Simulation summary

At the HSE level, Mg3ZnO4 [C2/c] shows a computed largest gap near EF of 5.144 eV and a computed occupied-unoccupied gap of 5.144 eV.
When undoped ZrSiO4 (body-centred tetragonal, I41/amd) is measured, the band gap is 6.5 eV (approximate experimental value). At the r²SCANh level, H substituting for O in reidite (ZrSiO4) [I41/a] (1 in 16) shows a computed largest gap near EF of 3.784 eV, a computed occupied-unoccupied gap of 1.334 eV, a net μ_spin per cell of 1 μ_B and a max. atomic spin moment ms of 0.280 μ_B.